Calculated properties

Crystal; Space group; System; Method; Remark; Result
tetragonal SrAg2Zn2; P4/nmm, No. 129; -; BEEF-vdW; -; density of states within about 0.2 eV of the Fermi energy 0.492 states/eV per atom
TiIrO4; -; thin (110)-oriented layer, about 9 Å thick ({100} on the underlying tetragonal axes); HSE06; -; valence band maximum below the vacuum level 7.34 eV
monoclinic Mg2TaN3; C2/c, No. 15; -; PBEsol; -; "hole effective mass (harmonic mean over directions) 0.594 m0; shear modulus (VRH average) 73.09 GPa; aggregate Young's modulus Y (VRH) 189.2 GPa; Hill-averaged Poisson ratio 0.295; polycrystalline longitudinal sound velocity 6.384 km s⁻¹"
orthorhombic CaPtP; Pmc21, No. 26; (110) facet, 7.7 Å film; HISS; doubtful: it includes the strain energy of another functional's geometry; specific surface energy 1.42 J/m2
Fe2CoPt3; -; (010) film, about 11 Å thick ({110} on the underlying tetragonal axes), with Ru for the outermost Fe; r2SCAN; -; "density of states within about 0.2 eV of the Fermi energy 0.676 states/eV per atom; spin polarisation near the Fermi level -46.30 %; maximum local spin moment 3.381 μ_B"
monoclinic Rb2In2As2O; C2/m, No. 12; -; optB88-vdW; -; volume 28.2 Å3/atom
trigonal Ti2N; P-31m, No. 162; -; PBEsol; -; density of states within about 0.2 eV of the Fermi energy 0.832 states/eV per atom
beta-MoGe2; I4/mmm; Al substituting for Ge, 1 in 18; SevenNet-0 (machine-learned potential); -; ΔE_sub -0.67 eV
orthorhombic ordered Mo0.5W0.5Pt2; Pmmn, No. 59; -; PET-OMat-S (machine-learned potential); -; formation energy -0.36 eV/atom
orthorhombic RuAl2; Fddd, No. 70; (010) facet, 12.0 Å film; HSE06; doubtful: it includes the strain energy of another functional's geometry; specific surface energy 2.72 J/m2
tetragonal ordered Hf0.5Zr1.5Au; P4mm, No. 99; (110) facet, 6.9 Å film; SevenNet-l3i5 (machine-learned potential); -; specific surface energy 1.19 J/m2
Nb2Ni3Si Laves phase; -; (10-10) facet, 12.5 Å film; LDA; doubtful: it includes the strain energy of another functional's geometry; specific surface energy 2.80 J/m2